First-principles data

BaCaAu2 intermetallic (Fm-3m), (110) slab, 10.7 Å film
functional: HSEsol
remark: doubtful: it includes the strain energy of another functional's geometry
surface energy per unit area: 0.40 J/m^2

high-temperature BaGeO3, (100) slab, 6.8 Å film
functional: HSE12
VBM depth below vacuum: 6.71 eV

MgV5Ru6 intermetallic, film, in (001) orientation,, about 13 Å thick ({110} on the underlying cubic axes), with Ni for the outermost Ru
functional: HSE06
remark: doubtful
WF: 3.93 eV

scandium bismuth oxide Sc2BiO2 (I4/mmm)
functional: r²SCAN
density of states within about 0.2 eV of the Fermi energy: 0.110 states/eV per atom

potassium sodium palladium sulfide KNaPdS2 (Cmc2_1), (010) slab, 16.5 Å film
functional: HISS
calculated Eg (direct): 2.254 eV

TiPd3 intermetallic (I4/mmm), substitutional Cu impurity at the Pd site (site 2 of 2), 1 in 24
functional: r²SCAN+rVV10
density of states within about 0.4 eV of the Fermi energy: 0.518 states/eV per atom

CoPt3 intermetallic (Pmmm)
functional: r²SCAN
lattice parameter a: 2.716 Å
unit-cell parameter b: 3.870 Å
lattice constant c: 5.497 Å
calculated density: 18.52 g/cm³
mean nearest-neighbour (NN) spacing: 2.673 Å
shortest interatomic distance: 2.635 Å

Mo2Ru4CuAl intermetallic (R-3m)
functional: PBEsol
lowest optical phonon frequency at Γ (imaginary shown as negative): 111.5 cm^-1

Rh5InAl4 intermetallic (P4/mmm), (110) slab, 8.4 Å film
functional: optB86b-vdW
WF: 4.86 eV

Y2Ga3Al3 intermetallic (R-3m)
functional: LDA
density of states within about 0.4 eV of the Fermi energy: 0.360 states/eV per atom

calcium iridium boride Ca2IrB (R3m), neutral vacant B site, 28-atom cell, from the pure elements
functional: mBEEF
remark: doubtful: it includes the strain energy of another functional's geometry
defect formation energy: 1.33 eV

LaPt4CuAl2 (C2/m)
functional: PET-OMat-S (machine-learned potential)
atomic volume: 17.6 Å^3/atom

Ni3CuAl2 (P4/mmm), (110) surface, 8.2 Å film
functional: r²SCAN
surface energy per unit area: 1.78 J/m^2

magnesium selenide MgSe2 (Pnnm), neutral vacant Mg site, 24-atom cell
functional: PBEsol+D3(BJ)
remark: doubtful
total spin magnetic moment of the cell: 0.329 Bohr magnetons
maximum local spin moment: 0.031 Bohr magnetons

SrNi2TeO6 (R3)
functional: PBEsol+U
maximum local spin moment: 1.761 Bohr magnetons

SrAu2AgZn2 intermetallic (P-3m1), neutral vacant Sr site, 36-atom cell, from the pure elements
functional: PBEsol
remark: doubtful
defect formation energy: 3.49 eV

Cs2NaLiGe2F12 (C2)
functional: DD-r²SCANH
photon energy at which the absorption coefficient reaches 10 μm⁻¹: 13.04 eV
reflectivity R(λ = 589 nm): 1.703 %
index of refraction at 589 nm: 1.300
589 nm extinction coefficient: 0.000
index of refraction at 193 nm: 1.328
193 nm extinction coefficient: 0.000

BaPtAuAsSb (P4/nmm)
functional: PET-OMat-S (machine-learned potential)
formation energy from the elements: -0.71 eV per atom

ScPt5Pd2 intermetallic (I4/mmm), neutral vacant Sc site, 32-atom cell, from the pure elements
functional: r²SCAN+SOC
remark: doubtful: it includes the strain energy of another functional's geometry
defect formation energy: 5.15 eV

Ta2WAl intermetallic (P4/mmm), substitutional Ge impurity at the Al site, 1 in 8
functional: r²SCAN
density of states within about 0.4 eV of the Fermi energy: 0.526 states/eV per atom

BaMnWO6 (P312), (11-20) surface, 5.1 Å film
functional: HSE06
calculated E_gap: 3.26 eV

aluminum hafnium zirconium carbide Al4Hf2ZrC6 (R-3m)
functional: HSE06
density of states within about 0.4 eV of the Fermi energy: 0.094 states/eV per atom

Ti4Ni5Ag3Al4 (P-43m)
functional: vdW-DF2
formation energy from the elements: -0.34 eV per atom

BeZnSiGeAs4 (I-4)
functional: HSE06
hole effective mass (harmonic mean over directions): 0.198 m_0
energy relative to the composition-weighted average of BeZnGe2As4 and BeZnSi2As4 in their I-4 forms: 3.834 meV atom⁻¹

Mg3S2Se (Immm), (100) slab, 7.4 Å film
functional: HSE06
surface energy per unit area: 0.82 J/m^2

CsPbInBr5Cl (P1)
functional: SevenNet-l3i5 (machine-learned potential)
Voigt–Reuss–Hill shear modulus: 3.51 GPa
E_VRH: 9.19 GPa
highest zone-center phonon frequency of the computed cell: 197.0 cm^-1
energy relative to the composition-weighted average of CsPbInCl6 and CsPbInBr6 in their P312 forms: 0.384 meV atom⁻¹
Hill-averaged Poisson ratio: 0.308
polycrystalline longitudinal sound velocity: 1.834 km/s

Sr3BeN2O (P4/mmm), (110) slab, 10.6 Å film
functional: BEEF-vdW
electron affinity χ: 2.35 eV

strontium lanthanum silicide SrLaSi4 (I-4m2)
functional: r²SCAN
density of states within about 0.4 eV of the Fermi energy: 0.293 states/eV per atom

V2RhGa intermetallic (I4/mmm)
functional: PBEsol
remark: without LO-TO splitting
maximum zone-center phonon frequency (no LO-TO splitting): 311 cm^-1

Fe7Ni3 (C2/m), (100) surface, 6.3 Å film
functional: PBEsol
density of states within about 0.2 eV of the Fermi energy: 1.214 states/eV per atom
maximum local spin moment: 2.924 Bohr magnetons

NiPt intermetallic (I4_1/amd), (001) slab, 7.6 Å film
functional: r²SCAN
net magnetization: 0.68 μ_B/atom

Pb4S3Te (Pm), Sb substituting for Pb (site 1 of 4), 1 in 16
functional: PET-OMat-S (machine-learned potential)
remark: doubtful: it includes the strain energy of another functional's geometry
ΔE_sub: 0.95 eV